At the r2SCAN meta-GGA level, Ca₃Pd₁₃ (Im3̄m) shows a ρ_calc of 9.45 g/cm3, a decomposition energy (negative if stable) of 55 meV/atom, an energy of cohesion of 4.10 eV per atom and a N(EF) of 1.02 per eV per atom.

At the DFT (PBE) level, B2 RuGa (Pm-3m) shows a ρ_calc of 10.22 g/cm3, a decomposition energy (negative if stable) of 22 meV/atom, an energy of cohesion of 4.96 eV per atom and a N(EF) of 0.96 per eV per atom.

According to r2SCAN+rVV10, PoOBr2 (C2/m) has a ρ_calc of 5.67 g/cm3 and an energy of cohesion of 2.78 eV per atom.

At the DFT (PBEsol) level, CuRh₂ (P3̄m1) shows a ρ_calc of 11.54 g/cm3 and a N(EF) of 1.08 per eV per atom.

According to r2SCAN meta-GGA, Ga₄Te (P3̄m1) has a ρ_calc of 5.40 g/cm3, a decomposition energy (negative if stable) of 124 meV/atom, an energy of cohesion of 2.78 eV per atom and a N(EF) of 0.26 per eV per atom.

At the r2SCAN+rVV10 level, KP₂Ru₂ (I4/mmm) shows a ρ_calc of 5.12 g/cm3, a decomposition energy (negative if stable) of -67 meV/atom, an energy of cohesion of 4.99 eV per atom and a N(EF) of 0.43 per eV per atom.

At the r2SCAN meta-GGA level, L21 AlNbNi₂ shows a ρ_calc of 7.49 g/cm3, a decomposition energy (negative if stable) of 19 meV/atom, an energy of cohesion of 5.28 eV per atom and a N(EF) of 0.54 per eV per atom.

According to vdW-DF3-opt2, Al₂MgTe₄ (R3m) has a ρ_calc of 4.49 g/cm3 and a decomposition energy (negative if stable) of 80 meV/atom.

According to r2SCAN meta-GGA, OsTa₂ (P4/nmm) has a ρ_calc of 18.29 g/cm3, an energy of cohesion of 8.07 eV per atom and a N(EF) of 0.80 per eV per atom.

At the r2SCAN+rVV10 level, Cr₂O₉U (P1̄) shows a ρ_calc of 4.40 g/cm3, a decomposition energy (negative if stable) of 0 meV/atom and an energy of cohesion of 5.48 eV per atom.

According to r2SCAN+rVV10, lithium bismuthate (R3̄) has a ρ_calc of 7.19 g/cm3, a decomposition energy (negative if stable) of 52 meV/atom and an energy of cohesion of 3.89 eV per atom.

At the r2SCAN+rVV10 level, Ac₄PRh₃ (Pm3̄m) shows a ρ_calc of 9.29 g/cm3, a decomposition energy (negative if stable) of 162 meV/atom, an energy of cohesion of 5.36 eV per atom and a N(EF) of 0.28 per eV per atom.

At the r2SCAN+rVV10 level, ordered In₀.₂₅Ga₀.₅Al₀.₂₅As (Pmn2₁) shows a ρ_calc of 5.06 g/cm3, a decomposition energy (negative if stable) of 18 meV/atom and an energy of cohesion of 3.53 eV per atom.

At the r2SCAN meta-GGA level, GaPtZr (Pnma) shows a ρ_calc of 11.43 g/cm3, a decomposition energy (negative if stable) of 79 meV/atom, an energy of cohesion of 5.74 eV per atom and a N(EF) of 0.77 per eV per atom.

At the vdW-DF-cx level, CaCl₄Ge (C2/m) shows a ρ_calc of 2.61 g/cm3 and a decomposition energy (negative if stable) of 19 meV/atom.

According to r2SCAN meta-GGA, Ta3Ge4Si2 (C222) has a ρ_calc of 10.60 g/cm3, a decomposition energy (negative if stable) of 94 meV/atom, an energy of cohesion of 5.68 eV per atom and a N(EF) of 0.40 per eV per atom.